When Cu₂InLaO₄(112̄0) surface (P3̄m1) (d_slab = 7.2 Å) is calculated with r2SCAN+rVV10, the surface energy σ is 0.76 J/m2.
When Cr₄Ni(010) surface (Fmmm) (d_slab = 7.7 Å) is calculated with r2SCAN, the surface energy σ is 3.26 J/m2.
We ran PET-OMAD-S (machine-learned potential) on ordered MoP₁.₅As₀.₅(010) surface (Cm) (d_slab = 4.7 Å) and found that its surface energy σ is 2.25 J/m2.
We ran r2SCAN on the (10-10) surface of Sc4Zn3Si (R-3m) (5.4 Å film) and found that its surface energy σ is 1.48 J/m2.
When the (100) surface of SrAuCuGe2 (I-4m2) (8.7 Å film) is calculated with HSEsol (remark: doubtful: it includes the strain energy of another functional's geometry), the surface energy σ is 1.03 J/m2.
We ran r2SCAN on FeMn₃(0001) surface (P6₃/mmc) (d_slab = 11.7 Å) and found that its surface energy σ is 2.88 J/m2.
When the (100) surface of RuNiGeSi (P21) (4.6 Å film) is calculated with PET-OMat-S (machine-learned potential), the surface energy σ is 1.76 J/m2.
When Ag₂AsNaO₄(100) surface (I4̄2m) (d_slab = 9.9 Å) is calculated with MACE-MPA-0 (machine-learned potential), the surface energy σ is 0.63 J/m2.
We ran vdW-DF on AlCsH₂(100) surface (Cmcm) (d_slab = 14.8 Å) (remark: doubtful: it includes the strain energy of another functional's geometry) and found that its surface energy σ is 0.45 J/m2.
When AsGaIn₂P₂(010) surface (Cm) (d_slab = 8.2 Å) is calculated with r2SCAN+D3(BJ)-ATM, the surface energy σ is 0.78 J/m2.
We ran PBEsol on ORuZr₃(110) surface (Cmcm) (d_slab = 12.6 Å) and found that its surface energy σ is 2.04 J/m2.
When Co₄Ge₆Mn(001) surface (I4̄2m) (d_slab = 12.8 Å) is calculated with PBEsol, the surface energy σ is 1.67 J/m2.
When In₂O₅Sr₂(100) surface (C2/m) (d_slab = 19.2 Å) is calculated with SevenNet-0 (machine-learned potential), the surface energy σ is 0.47 J/m2.
In the lab, Ga (Cmce) shows a mean surface energy of 0.77 J/m² (293 K). We ran HSE06 on a (010)-oriented surface of elemental gallium (Ga) (Cmcm) (d_slab = 16.0 Å) (remark: doubtful: it includes the strain energy of another functional's geometry) and found that its surface energy σ is 0.62 J/m2.
When the (110) surface of RhCoAl2 (Fm-3m) (4.1 Å film) is calculated with PBEsol, the surface energy σ is 2.33 J/m2.
When Ge₄NiPt₂(112̄0) surface (R3̄m) (d_slab = 5.9 Å) is calculated with MACE-MPA-0 (machine-learned potential), the surface energy σ is 0.89 J/m2.
When the (100) surface of CsTl2NbTe4 (I-42m) (12.3 Å film) is calculated with r2SCAN, the surface energy σ is 0.16 J/m2.
When tetragonal triuranium silicide(101) surface (d_slab = 7.3 Å) is calculated with r2SCAN, the surface energy σ is 1.82 J/m2.
We ran PBEsol on ordered InAs₀.₅Sb₀.₅(010) surface (C2/m) (d_slab = 10.1 Å) and found that its surface energy σ is 0.49 J/m2.
We ran PET-OMat-S (machine-learned potential) on Ir₂Pt(001) surface (Cmcm) (d_slab = 9.6 Å) and found that its surface energy σ is 2.47 J/m2.
We ran HSE06 on a (001)-oriented surface of manganese monoboride (MnB) (Cmcm) (d_slab = 13.2 Å) (remark: doubtful: it includes the strain energy of another functional's geometry) and found that its surface energy σ is 2.50 J/m2.
We ran HISS on CoIr₂Pt(112̄0) surface (R3m) (d_slab = 6.7 Å) (remark: doubtful: it includes the strain energy of another functional's geometry) and found that its surface energy σ is 2.63 J/m2.
When AuPtW(110) surface (P4/nmm) (d_slab = 9.8 Å) is calculated with EAM (force field), the surface energy σ is 1.91 J/m2.
When the (100) surface of ZrPd2Au (I4/mmm) (4.0 Å film) is calculated with r2SCAN+SOC (remark: doubtful: it includes the strain energy of another functional's geometry), the surface energy σ is 1.94 J/m2.
When MoNbTiZn(110) surface (P4mm) (d_slab = 4.6 Å) is calculated with SevenNet-l3i5 (machine-learned potential), the surface energy σ is 1.58 J/m2.
When the (100) surface of SrCuZn3 (Cmcm) (12.0 Å film) is calculated with r2SCAN, the surface energy σ is 0.87 J/m2.
When Ag₃In₈Zn(111) surface (Pm3̄m) (d_slab = 7.5 Å) is calculated with LDA (remark: doubtful: it includes the strain energy of another functional's geometry), the surface energy σ is 0.69 J/m2.
We ran SevenNet-0 (machine-learned potential) on AlMg₃Sr₄(110) surface (P4/mmm) (d_slab = 8.6 Å) and found that its surface energy σ is 0.27 J/m2.
When the (100) surface of Ag2GeSSe2 (Cmc21) (18.2 Å film) is calculated with vdW-DF3-opt2 (remark: doubtful: it includes the strain energy of another functional's geometry), the surface energy σ is 0.22 J/m2.
We ran r2SCAN on the (010) surface of Sc6IrCo5 (Cmmm) (19.7 Å film) and found that its surface energy σ is 1.86 J/m2.
When CS₅Y₅(100) surface (C2/m) (d_slab = 11.5 Å) is calculated with HSE12 (remark: doubtful: it includes the strain energy of another functional's geometry), the surface energy σ is 1.36 J/m2.
When DyO₂Rb(112̄0) surface (R3̄m) (d_slab = 3.5 Å) is calculated with PBEsol, the surface energy σ is 0.72 J/m2.